Computed values

When CsAcSeTe (R3m) is calculated with TASK, the calculated minimum vertical band gap is 3.770 eV. We ran DFT-HSE06 on Ga7AlN5As3 (P3m1) and found that its mean atomic volume is 15.0 Å³ per atom.